Computed values

compound & space group & theory & calculated electronic band gap [eV] \\
\hline
SnCu2BeTe4 & I-4, No. 82 & hybrid DFT (HSE06) & 0.90 \\